HfFeIn5 in P4/mmm by r²SCAN -> In 5p orbital occupancy per atom 2.1, barycentre of the filled part of the In 5p band referenced to the Fermi energy -3.92 eV